Simulation summary

* otherwise clean Si(001)-2x1 strained in plane by −3.0%, reaction SiH3* → SiH2* + H* (decomposition of an adsorbed fragment; the group's H moves to a surface Si atom that is three or more bonds from its site, and its Si atom bonds to a surface Si atom that is two bonds from its site) at the two atoms of one dimer (Si-SiH3 and Si-H), A = 2.22 nm² per surface cell: r2SCAN+rVV10 (remark: a state with two lone dangling bonds may have a lower, spin-polarized form) d_H-Si (new bond, final state) 1.49 Å, d_Si-Si (new bond, final state) 2.39 Å
* single Al adatom on the mixed Al/Sc-terminated (211) surface of L1_2-Al3Sc, unreconstructed, termination with the lowest surface energy: DFT (r2SCAN) (remark: not checked against measurements; uses lower magnetic states in which it wasn't relaxed) Vineyard pre-exponential factor of the jump rate across [01-1] 28 THz, TS imaginary frequency, magnitude, across [01-1] 2.3 THz
* the gas-phase reaction TaI5 + HF → TaFI4 + HI: PBE0-D3(BJ) (remark: not checked against measurements; the barrier from the reactants' complex may be much higher) single-step enthalpy of the transition state relative to separated reactants at 298 K 6.6 kJ mol⁻¹, ΔS_act at 298 K, 1 bar (one step, reactants at infinite separation) -139 J/(mol K)
* the gas-phase dissociative electron attachment e⁻ + GeHCl → GeCl⁻ + H: ωB97M-V//ωB97X-D3(BJ) (remark: not checked against measurements) thermodynamic threshold energy at 0 K 1.55 eV
* Ca-doped monoclinic Hf0.5Zr0.5O2 (P21/c) with Ca on 6.25% of cation sites and charge-compensating vacancies on 3.12% of O sites, fully relaxed, single Hf15Zr15Ca2O62 SQS: hybrid DFT (HSE06) (remark: not checked against measurements) one third of the trace of the optical dielectric tensor 4.27
* bare ruthenium(0001), reaction Si(nPr)Cl3 → SiC3H7Cl* + Cl* + Cl* (in which further bonds part too; Si(nPr)Cl3 = trichloro(propyl)silane), at a gas pressure of 10 Pa, in a 1.01 nm² simulation cell: transition-state theory on r2SCAN+rVV10 (remark: this method missed its lab check on sticking probabilities; other bonds change too) log10 kr (reverse reaction, kr in s⁻¹) at 250 °C -19.4
* In-Ga-O in the amorphous phase (In:Ga at. ratio 3:1), O atom (neighbours Ga at 2.06 Å (which has 4 O), In at 2.09 Å (4 O), In at 2.20 Å (6 O), In at 2.63 Å (6 O); 2.82 Å from the defect) at an O vacancy (charge +1; the missing O was bonded to 3 In and 1 Ga; nearest metals Ga at 1.7 Å, In at 1.9 Å, In at 2.4 Å, In at 3.2 Å and Ga at 3.4 Å): LAK on r2SCAN geometries (remark: a learned potential made the glass; it may ionize in a larger cell; this form is never the stable one in HSE06) l = 0 component of the spin population in the atom's PAW augmentation sphere 0.014 electrons, p-electron spin moment of the atom within its PAW sphere 0.068 electrons
* single K adatom on a freestanding 1T-ZrS2 monolayer: hybrid DFT (HSE06) (remark: a shallow level, mostly set by the cell's size; depends on the cell's size; such values missed their lab check) (+/0) charge transition level above the VBM 1.82 eV, (+/0) charge transition level below the CBM 0.24 eV, ε(+1/0) − E_vac -5.29 eV
* low-density a-InGaZnO4 (ρ = 4.75 g/cm³), Ga atom (bonded to 4 O; to 5 O without the defect; 2.20 Å from the defect) at an O vacancy holding one H (charge +1; as H on metal; the missing O was bonded to 1 In, 2 Ga and 1 Zn; nearest metals Ga at 1.9 Å, Ga at 2.2 Å, In at 2.3 Å, Zn at 2.5 Å and Ga at 3.0 Å): LAK on r2SCAN geometries (remark: such values missed their lab check; a learned potential made the glass) ⁷¹Ga NMR quadrupolar coupling parameter C_Q -27.0 MHz
* aluminum nitride [P6_3mc], Al primary knock-on atom (PKA), wurtzite-type, 192-atom supercell at 0 K, recoil atom 4-fold coordinated by N, moving toward one bonding partner ~3° off their bond axis, 3° from head-on with a bonding partner, polar angle 108° from c, N atom 1.9 Å along the launch line and 0.1 Å off it: r2SCAN molecular dynamics peak kinetic energy of any non-PKA atom (11.9 eV recoil) 6.3 eV, peak kinetic energy of any non-PKA atom (14.3 eV recoil) 7.8 eV, peak kinetic energy of any non-PKA atom (17.2 eV recoil) 9.9 eV, peak kinetic energy of any non-PKA atom (18.8 eV recoil) 11.0 eV, peak kinetic energy of any non-PKA atom (20.6 eV recoil) 12.3 eV
* cubic indium oxide, O-site H, net charge +1 per defect, number density 1 x 10^20/cm^3, scattering by free charge carriers excluded: r2SCAN + T-matrix and Boltzmann transport (remark: this method missed its lab check on dopants that give free carriers; rough, as an atom is too loosely held to be harmonic) κL (300 K, defect mass perturbation only) 13.4 W/mK
* bare molybdenum(110), acetone adsorbed, A = 1.12 nm² per cell: transition-state theory on r2SCAN+rVV10 (remark: the adsorbed molecule has a nearly broken bond) Arrhenius activation energy for molecular desorption (250 °C) 2.11 eV, log10 of the desorption prefactor of the molecularly adsorbed species in s⁻¹ at 250 °C 18.7, lg(k_des/s⁻¹), molecular desorption, T = 150 °C -6.5, lg(k_des/s⁻¹), molecular desorption, T = 250 °C -1.7, lg(k_des/s⁻¹), molecular desorption, T = 350 °C 1.6, lg(k_des/s⁻¹), molecular desorption, T = 450 °C 3.9
* gas-phase dissociation furan → C4H3O (SMILES [c]1ccoc1) + H: r2SCAN-D4//ωB97X-D3(BJ) (remark: not checked against measurements) ΔE_diss(0 K) 4.90 eV
* hydroxylated monoclinic ZrO2(-111) with 4.5 bridging OH nm⁻², H2 adsorbed on a full inhibitor layer of acetic acid (bound by AcOH + OH* → C2H3O2* + H2O; 4.5 per nm²), A = 1.33 nm² per cell: r2SCAN+rVV10 adsorption-induced dipole moment per cell, positive if its positive end points away from the surface 0.01 e Å, ZPE correction to E_ads 0.10 eV, harmonic adsorption entropy at 250 °C and 1 bar -95 J/(mol K)
* δ-AuSn [P63/mmc]: DFT (r2SCAN) (remark: not checked against measurements) AFS (sum of spin-up and spin-down) 27.6 Å⁻², ⟨vF⟩ 12.6 ×10⁵ m/s, Fermi-level DOS per atom 0.325 states/(eV atom)
* bare platinum(111), tetrakis(tert-butoxo)hafnium adsorbed, at a gas pressure of 10 Pa, in a 1.67 nm² simulation cell: transition-state theory on r2SCAN+rVV10 (remark: its electronic state is in doubt) log10 of the equilibrium site occupancy (fraction of sites) by the intact molecule at 250 °C, neglecting reactions 0.0
* N_O in amorphous In-Ga-Zn-O (In:Ga:Zn = 2:1:2), 4-fold O site, pre-defect distances 1.93/1.93 Å to Zn and 2.16/2.22 Å to In: HISS (remark: a learned potential made the glass; not checked against measurements, and a related check on crystals missed; one site in one model) V_O filling energy per ½N2 (charge 0 vacant, -1 occupied, εF at the CBM, negative if energy is released) -0.66 eV, V_O filling energy per ½N2 (charge +2 vacant, -1 occupied, εF at the CBM, negative if energy is released) -1.82 eV
* N at the coincidence boundary between Rh (111) and Ti (0001), substituting for Rh 2.2 Å from the interface plane, towards the Ti, one solute atom per 1.00 nm², matched at 16:13 surface cells, rotated by 13.9°, Ti strained by 1.6% and 1.6%: DFT (r2SCAN) (remark: not checked against measurements; an idealized interface, with no sites tried inside the Ti; an atom of the other material was displaced; the solute relaxes over 1 Å off that site) ΔE_seg from a bulk Rh interstitial site (negative = attractive) -5.38 eV
* gas-phase ligand-exchange reaction Al(CH3)2Cl + AlH3 → AlH(CH3)2 + AlH2Cl: collision-limit rate theory on r2SCAN-D4//ωB97X-D3(BJ) (remark: not checked against measurements; no saddle was found, and the real rate may be far lower; the pair may be trapped as a complex) log10 rate constant (upper bound, cm3 molecule-1 s-1, 100 °C, high-P limit) -10.0, log10 rate constant (upper bound, cm3 molecule-1 s-1, 200 °C, high-P limit) -9.8, log10 rate constant (upper bound, cm3 molecule-1 s-1, 300 °C, high-P limit) -9.6, log10 rate constant (upper bound, cm3 molecule-1 s-1, 400 °C, high-P limit) -9.5
* tetragonal (P42/nmc) ZrO2 with Se on 6.25% of the anion sites, no external stress, supercell composition Zr32O60Se4: DFT (r2SCAN) (remark: not checked against measurements; the tetragonal cell is distorted, and is tetragonal only on average; the cell is held, and may deform if free) one third of the trace of the optical dielectric tensor 5.54
* shorted thin-film capacitor of wurtzite-structured AlN(0001) with Ti-terminated TiN(111) as top and bottom electrodes, MFM stack with abrupt interfaces, single-domain FE of 12 cation layers, rock-salt-phase TiN strained to the FE lattice: r2SCAN+rVV10 (remark: not checked against measurements) ratio of the out-of-plane polarization in the middle of the film to that of the bulk 100 %
* amorphous InGaZnO_x (In/Ga/Zn molar ratio 2/2/1), Ga atom (bonded to 5 O; 3.82 Å from the defect) at interstitial H (charge -1; as a hydroxyl; nearest metals Zn at 2.3 Å, Ga at 2.4 Å, Ga at 2.4 Å, In at 2.8 Å and In at 2.9 Å): HSE06 on r2SCAN geometries (remark: such values missed their lab check; a learned potential made the glass; it may ionize in a larger cell; metals trap two of the electrons, and in HSE06 such forms are almost never as stable as charge +1; the sign means little, as η is near 1) ⁷¹Ga NMR quadrupolar coupling parameter C_Q -6.8 MHz
* C–Y pair (neutral atoms, isolated), most stable electronic state found, E = 0 for the dissociated atoms: scalar-relativistic CCSD(T) (remark: not checked against measurements) pair potential V(r) at r = 0.9 Å 65.21 eV, pair potential V(r) at r = 1 Å 38.33 eV, pair potential V(r) at r = 1.1 Å 22.54 eV, pair potential V(r) at r = 1.2 Å 12.18 eV, pair potential V(r) at r = 1.3 Å 6.154 eV, pair potential V(r) at r = 1.4 Å 2.407 eV
* tetragonal (P42/nmc) Hf0.5Zr0.5O2 co-doped with 9.38 at.% Y and 9.38 at.% P (cation basis), fully relaxed, single Hf13Zr13Y3P3O64 SQS: DFT-LDA (remark: not checked against measurements) one third of the trace of the optical dielectric tensor 5.02